{"formula": "reaction ZrCp2Cl2* + Al(N(CH3)2)2* → ZrCp2Cl* + Al(N(CH3)2)2Cl* on Al-terminated D023-ZrAl3(110)", "xc": "optB88-vdW//rev-vdW-DF2", "remark": "this method puts whole depositions too far uphill", "reaction energy (each species adsorbed separately) [eV]": -0.64}
{"formula": "gaseous BCl3(OMe2)", "case": "name: trichloro(dimethyl ether)boron", "xc": "ωB97M-V//ωB97X-D3(BJ)", "Cl 3p share of the extra electron's orbital in the fragmented anion [%]": 62, "C 2p share of the extra electron's orbital in the fragmented anion [%]": 23, "O 2p share of the extra electron's orbital in the fragmented anion [%]": 12, "root-mean-square radius of the extra electron's orbital in the fragmented anion [Å]": 2.6}
{"formula": "Ru", "sg": "P6₃/mmc", "case": "Mn-H pair (Mn on Ru's site and interstitial H), 96 atoms in the defect-free supercell", "xc": "r²SCAN", "remark": "not checked against measurements; the functionals find different magnetic states; this functional magnetizes the host in some of these cells, perhaps spuriously", "binding energy (of the most stable configuration found, positive if they attract) [eV]": 0.094}
{"formula": "5-atom Ru nanocluster on the CH₃-capped Si(111) surface, one CH₃ per top Si atom", "case": "lowest-energy structure found, unreacted with the surface", "xc": "GGA-PBEsol", "remark": "the same calculation in r2SCAN+rVV10 missed its lab check; may include a change of the surface itself; an atom lies within the surface; the lowest form lies wholly beneath the top layer; the flat form isn't level", "energy per atom relative to the bulk metal [eV]": 0.38, "binding energy per atom against free atoms (positive if bound) [eV]": 7.39, "energy to split into adsorbed clusters of 3 and 2 atoms [eV]": 2.58}
{"formula": "gaseous SeO2(OH)2", "case": "name: dihydroxodioxoselenium", "xc": "binary-encounter-Bethe (BEB) theory on G0W0 levels//ωB97X-D3(BJ)", "remark": "not checked against measurements", "total electron-impact ionization cross section at 15 eV [Å²]": 0.533, "total electron-impact ionization cross section at 20 eV [Å²]": 2.24, "total electron-impact ionization cross section at 30 eV [Å²]": 5.27, "total electron-impact ionization cross section at 50 eV [Å²]": 8.37, "total electron-impact ionization cross section at 70 eV [Å²]": 9.47, "total electron-impact ionization cross section at 100 eV [Å²]": 9.76}
{"formula": "zinc-blende GaP", "sg": "F-43m", "case": "Pt on Ga's site, net spin 0 μB at charge -1 and 1 μB at charge -2", "xc": "HSE", "remark": "the spin is unsure; a lower electronic state was found; such values missed their lab check", "emission width at 0 K (electron capture at charge -1) [eV]": 0.13}
{"formula": "N vacancy with added O near the Si₃N₄/Si(001) interface", "case": "a-Si₃N₄ side of interface 1, d = 2.1 Å", "xc": "HSE", "remark": "one site in one model; one charge is only metastable; this method missed its lab check", "transition level above valence band of Si (+1/0) [eV]": 1.54}
{"formula": "transfer of a cyclo[CCHCHCHCH] ligand from Ni(cyclo[CCHCHCHCH])(NO)* to the Al-terminated Ni₂Al₃(10-11) surface, leaving Ni(NO)*", "xc": "optB88-vdW//rev-vdW-DF2", "remark": "the same calculation in rev-vdW-DF2 missed its lab check; the surface itself rearranges; a lower path, on which other bonds change too, may exist; DFT didn't follow the whole path", "activation barrier from the adsorbed reactant [eV]": 1.43}
{"formula": "H transfer to the surface (CH₃* → CH₂* + H*) on the Al-terminated Al₃Ti(110) slab with a preadsorbed C layer of 12.1 atoms nm⁻²", "case": "lateral cell area: 1.4 nm²", "xc": "harmonic transition-state theory on RPBE//rev-vdW-DF2", "remark": "the surface itself rearranges; the layer rearranges into a lower form than its reference; the layer has a lower arrangement that the search missed; counts from the reactant's rearranged layer; the search may have missed a lower arrangement of the layer; may include a further rebuilding of the surface", "log10 of the forward rate constant in s⁻¹ (200 °C)": 0.5, "log10 of the forward rate constant in s⁻¹ (300 °C)": 2.6, "log10 of the forward rate constant in s⁻¹ (400 °C)": 4.1}
{"formula": "amorphous 5:1:6 indium-gallium-zinc oxide", "case": "O atom (bonded to 2 In and 1 Zn; 3.66 Å from the defect) at interstitial H (charge +1; as a hydroxyl; nearest metals Zn at 2.4 Å, Zn at 2.4 Å, In at 2.6 Å, Ga at 2.7 Å and In at 2.9 Å)", "xc": "LAK on r2SCAN geometries", "remark": "such values missed their lab check; a learned potential made the glass", "quadrupole coupling C_Q of ¹⁷O [MHz]": 3.91}
{"formula": "amorphous 2:1:1 indium-gallium-zinc oxide", "case": "In atom (bonded to 6 O; to 7 O without the defect; 2.25 Å from the defect) at an O vacancy (charge 0; the missing O was bonded to 3 In and 1 Zn; nearest metals In at 1.8 Å, Zn at 2.1 Å, In at 2.3 Å, In at 2.3 Å and Ga at 3.3 Å)", "xc": "HSE06 on r2SCAN geometries", "remark": "such values missed their lab check, which had only other elements; a learned potential made the glass; the sign means little, as η is near 1", "quadrupole coupling C_Q of ¹¹⁵In [MHz]": 239}
{"formula": "substitutionally In-doped w-CdSe (P6₃mc), In_Cd at 2.78% site fraction of the Cd sublattice, 4.9×10²⁰ cm⁻³", "case": "non-SOC calculation, ordered array of charge-neutral dopants, undoped r2SCAN+rVV10 cell parameters", "xc": "TASK on r2SCAN geometries", "remark": "not checked against measurements", "shift of the valence band edge on doping (aligned at the host's cores) [eV]": -0.028, "spectral weight kept by the valence band edge [%]": 98, "share of the valence band edge on In [%]": 0.1, "shift of the conduction band edge on doping (aligned at the host's cores) [eV]": -0.142, "spectral weight kept by the conduction band edge [%]": 94, "share of the conduction band edge on In [%]": 6.5}